Task: estimate the PBE+D3(BJ) result for AlBP2 (space group P-3m1, trigonal) (P = 1 GPa).
Answer: a-axis lattice constant 3.240 Å, unit cell dimension c 12.43 Å, mass density 2.932 g/cm³, avg. NN distance r_NN 2.105 Å, d_min(B–first shell) 1.927 Å and distance from boron to the furthest atom in its first coordination sphere 1.927 Å

Q: What does DFT-PBEsol give for Tl3VSe4 (space group I-43m)?
A: The a-axis lattice constant is 7.659 Å, the mass density is 7.245 g/cm³ and the avg. NN distance r_NN is 2.595 Å.

Q: What does DFT-PBE give for chalcopyrite magnesium silicon nitride (space group I-42d, tetragonal) (P = 2.5 GPa)?
A: The a-axis lattice constant is 4.608 Å, the unit cell dimension c is 8.019 Å, the mass density is 3.137 g/cm³ and the avg. NN distance r_NN is 1.841 Å.
When MgSiN2 (Pna21) at ambient pressure is measured, the density is 3.12 g/cm³ (X-ray density, X-ray powder diffraction).

Q: What does DFT-PBEsol give for SiPb (space group I-4m2, tetragonal)?
A: The a-axis lattice constant is 5.503 Å, the unit cell dimension c is 3.095 Å, the mass density is 8.338 g/cm³, the avg. NN distance r_NN is 2.858 Å and the smallest separation between any lead atom and another atom is 2.858 Å.